bare MgO(100), C atom (bonded to 3 H and N; one of 8 alike) of intact adsorbed Zr(NMe2)4, coverage 0.71 per nm² / r2SCAN ΔSCF on r2SCAN+rVV10 geometries (remark: not checked against measurements) / C 1s core-level binding-energy shift relative to C bonded to 3 H and N in gaseous Zr(NMe2)4, averaged over 8 such atoms -0.83 eV / initial-state part of the C 1s shift (relative to C bonded to 3 H and N in gaseous Zr(NMe2)4, a mean over 8 such atoms) 0.07 eV / screening part of the C 1s XPS binding-energy shift relative to C bonded to 3 H and one N in gas-phase TDMAZ, averaged over 8 such atoms -0.90 eV
decomposition of SiH3Cl* to SiH2Cl* + H* over silicon-terminated NbSi2(10-12) with preadsorbed iodine (5.2 atoms/nm²), 1.53 nm² cell / optB88-vdW//rev-vdW-DF2 (remark: not checked against measurements) / energy of reaction with all species adsorbed separately -0.42 eV
the reaction Al(N(CH3)2)3Cl* → Al(N(CH3)2)3* + Cl* on Al-terminated NiAl(100) / harmonic transition-state theory on rev-vdW-DF2 (remark: this method missed its lab check on barriers; DFT didn't follow the whole path) / log10 k_fwd (s⁻¹) at 200 °C 8.0 / log10 k_fwd (s⁻¹) at 300 °C 8.9 / log10 k_fwd (s⁻¹) at 400 °C 9.6 / base-10 logarithm of the per-site reverse rate constant in s⁻¹ at 300 °C and unit coverages 4.5
crystalline ZnSe (F-43m) containing 6.25 Cu_Zn impurities per hundred Zn sites (1.4×10²¹ cm⁻³), periodic array of neutral dopants, at the undoped r2SCAN lattice, no spin-orbit coupling / TASK on r2SCAN geometries (remark: not checked against measurements; its carriers are neither clearly free nor bound; the valence band edge is ill-defined) / calculated mean energy of the minority-spin Cu d level in the gap (above the valence band edge) 0.080 eV / calculated bottom of the minority-spin Cu d level in the gap (above the valence band edge) -0.10 eV / calculated top of the minority-spin Cu d level in the gap (above the valence band edge) 0.360 eV / filling of the minority-spin Cu d level in the gap 74 % / share on Cu of the minority-spin Cu d level in the gap 53 %